DFT results

| compound | case | method | remark | result |
|---|---|---|---|---|
| amorphous InGaZnO4 | O atom (bonded to 1 In, 1 Ga and 1 Zn; 2.58 Å from the defect) at interstitial H (charge -1; as H on metal; nearest metals Zn at 1.6 Å, Ga at 1.8 Å, Ga at 2.7 Å, In at 3.1 Å and Ga at 3.3 Å) | LAK on r2SCAN geometries | such values missed their lab check; a learned potential made the glass; usually not the lowest form at this charge | ¹⁷O quadrupole coupling constant (C_Q) 4.42 MHz |
| a-InZnO (In:Zn = 1:1) | O atom (bonded to 3 In and 1 Zn; 3.60 Å from the defect) at an O vacancy holding one H (charge -1; as H on metal; the missing O was bonded to 4 In; nearest metals In at 1.9 Å, In at 2.1 Å, In at 2.3 Å, In at 2.6 Å and Zn at 3.1 Å) | HSE06 on r2SCAN geometries | such values missed their lab check; a learned potential made the glass; it may ionize in a larger cell; metals trap two of the electrons, and in HSE06 such forms are almost never as stable as charge +1 | ¹⁷O quadrupole coupling constant (C_Q) 2.59 MHz |
| a-GaZnO (Ga:Zn = 1:1) | O atom (bonded to 1 Ga and 2 Zn; 2.82 Å from the defect) at interstitial H (charge -1; as H on metal; nearest metals Zn at 1.6 Å, Ga at 2.6 Å, Zn at 2.6 Å, Zn at 3.0 Å and Ga at 3.1 Å) | HSE06 on r2SCAN geometries | such values missed their lab check; a learned potential made the glass; usually not the lowest form at this charge | ¹⁷O quadrupole coupling constant (C_Q) 4.43 MHz |
| amorphous In-Ga oxide (In:Ga = 1:2) | O atom (bonded to 3 Ga; 2.78 Å from the defect) at interstitial H (charge -1; as a hydroxyl; nearest metals Ga at 2.3 Å, Ga at 2.6 Å, Ga at 2.7 Å, In at 2.8 Å and Ga at 3.1 Å) | LAK on r2SCAN geometries | such values missed their lab check; a learned potential made the glass; metals trap two of the electrons, and in HSE06 such forms are almost never as stable as charge +1; includes a lasting rearrangement of the glass | ¹⁷O quadrupole coupling constant (C_Q) 4.89 MHz |
| a-InZnO (In:Zn = 1:3) | O atom (bonded to 1 In and 3 Zn; 3.56 Å from the defect) at interstitial H (charge +1; as a hydroxyl; nearest metals Zn at 2.3 Å, Zn at 2.4 Å, Zn at 2.4 Å, Zn at 2.6 Å and Zn at 2.6 Å) | HSE06 on r2SCAN geometries | such values missed their lab check; a learned potential made the glass | ¹⁷O quadrupole coupling constant (C_Q) -2.36 MHz |
| glassy In2O3 | O atom (bonded to 3 In; 3.41 Å from the defect) at an O vacancy holding one H (charge +1; as H on metal; the missing O was bonded to 3 In; nearest metals In at 1.9 Å, In at 2.3 Å, In at 2.4 Å, In at 3.4 Å and In at 4.0 Å) | LAK on r2SCAN geometries | such values missed their lab check; a learned potential made the glass | ¹⁷O quadrupole coupling constant (C_Q) 4.56 MHz |
| amorphous In-Ga-Zn oxide (In:Ga:Zn = 2:2:1) | O atom (bonded to 1 In, 2 Ga and 1 Zn at 1.85 to 2.62 Å), defect-free, quenched sample 6 | LAK on r2SCAN geometries | such values missed their lab check; a learned potential made the glass | ¹⁷O quadrupole coupling constant (C_Q) -3.85 MHz |
| a-InGaZnO (In:Ga:Zn = 1:2:1) | O atom (bonded to 2 In and 2 Ga at 1.90 to 2.47 Å), no defects, quench #3 | r2SCAN with semicore states | such values missed their lab check; a learned potential made the glass | ¹⁷O quadrupole coupling constant (C_Q) 3.27 MHz |
| a-InGaO (In:Ga = 1:1) | O atom (bonded to 1 In and 2 Ga at 1.86 to 2.15 Å), no defects, quench #3 | LAK on r2SCAN geometries | such values missed their lab check; a learned potential made the glass | ¹⁷O quadrupole coupling constant (C_Q) 4.59 MHz |
| a-InGaZnO (In:Ga:Zn = 4:1:1) | O atom (bonded to 4 In at 2.14 to 2.21 Å), no defects, quench #2 | r2SCAN | such values missed their lab check; a learned potential made the glass | ¹⁷O quadrupole coupling constant (C_Q) 0.93 MHz; asymmetry parameter η of the electric field gradient tensor 0.43 |
| amorphous In-Ga-Zn oxide (In:Ga:Zn = 1:3:6) | O atom (bonded to 1 In, 1 Ga and 1 Zn at 1.86 to 2.15 Å), defect-free, quenched sample 1 | LAK on r2SCAN geometries | such values missed their lab check; a learned potential made the glass | ¹⁷O quadrupole coupling constant (C_Q) 3.72 MHz |
| a-InGaZnO (In:Ga:Zn = 10:1:1) | O atom (bonded to 2 In, 1 Ga and 1 Zn; 3.38 Å from the defect) at interstitial H (charge -1; as H on metal; nearest metals Zn at 1.8 Å, In at 2.0 Å, In at 2.1 Å, Zn at 3.2 Å and In at 3.3 Å) | HSE06 on r2SCAN geometries | such values missed their lab check; a learned potential made the glass; usually not the lowest form at this charge | ¹⁷O quadrupole coupling constant (C_Q) 2.96 MHz |
| amorphous In-Ga-Zn oxide (In:Ga:Zn = 4:2:3) | O atom (bonded to 2 In and 1 Ga; 3.48 Å from the defect) at interstitial H (charge -1; as a hydroxyl; nearest metals In at 2.6 Å, In at 2.8 Å, Zn at 2.8 Å, In at 2.9 Å and Zn at 3.0 Å) | LAK on r2SCAN geometries | such values missed their lab check; a learned potential made the glass; it may ionize in a larger cell; metals trap two of the electrons, and in HSE06 such forms are almost never as stable as charge +1 | ¹⁷O quadrupole coupling constant (C_Q) 4.41 MHz |
| a-InGaO (In:Ga = 1:5) | O atom (bonded to 3 Ga at 1.80 to 1.95 Å), no defects, quench #2 | LAK on r2SCAN geometries | such values missed their lab check; a learned potential made the glass | ¹⁷O quadrupole coupling constant (C_Q) 4.42 MHz |
| a-InZnO (In:Zn = 2:1) | O atom (bonded to 3 In and 1 Zn at 2.09 to 2.14 Å), no defects, quench #2 | HSE06 on r2SCAN geometries | such values missed their lab check; a learned potential made the glass | ¹⁷O quadrupole coupling constant (C_Q) -2.69 MHz |
| a-InGaO (In:Ga = 2:1) | O atom (bonded to 1 In and 2 Ga; 2.90 Å from the defect) at an O vacancy (charge 0; the missing O was bonded to 1 In and 2 Ga; nearest metals In at 1.7 Å, Ga at 1.8 Å, Ga at 2.5 Å, Ga at 3.3 Å and In at 3.4 Å) | HSE06 on r2SCAN geometries | such values missed their lab check; a learned potential made the glass; includes a lasting rearrangement of the glass | ¹⁷O quadrupole coupling constant (C_Q) 5.66 MHz |